Mg8TiCd8Sn15P32 (space group P-4) by HSEsol => calculated density 4.15 g/cm3
LiAuAl$_2$ (space group Fm-3m, #225), (100)-oriented surface by r2SCAN => work function φ 3.42 eV
Hf$_6$AgHg (space group Pm-3, #200), (210)-oriented surface by r²SCAN+rVV10 => surface energy per unit area 2.22 J/m^2
delafossite YCuO$_2$ (space group R-3m, #166) by r2SCAN => energy separation between the highest and second-highest valence bands at the VBM k-point 0.32 eV